Computed values

HISS gives Mg2Sn2P3As in C2 (+1.5% biaxial strain parallel to (001)) a calculated minimum direct band gap of 2.263 eV, an elastic strain energy of 3.802 meV atom⁻¹ and an average of the two in-plane principal stresses (tension taken as positive) of 1.597 GPa.